Calculated properties

| Formula | Space group | Case | Method | Result |
|---|---|---|---|---|
| PdCo3Fe4 | I4/mmm, tetragonal | Rh-on-Co substitution (Rh_Co) (next to 4 Co and 8 Fe), sublattice concentration 1/12 | DFT-PBEsol | lattice parameter along the a axis 3.891 Å; unit-cell parameter c 12.39 Å; avg. dopant–NN distance (12 neighbors) 2.592 Å; relative variation of the volume per atom 1.238 % |
| Ga2RuY6 | P31m, trigonal | neutral Ru on the Ga site (Ru_Ga), 27-site supercell, all Δμ = 0 relative to the elemental phases | DFT-PBEsol | energy of formation 1.01 eV |
| V2Ta16N9 | C2/m, monoclinic | middle pair | PET-OMAD-S (machine-learned potential) | pairwise interaction energy ΔE_int (positive = repulsive) -0.002 eV |
| In2AuPd8 | C2/m, monoclinic | (001) surface plane, thickness t = 12.1 Å | DFT-r2SCAN | DOS near E_F (about ±0.2 eV) 0.584 states/eV per atom |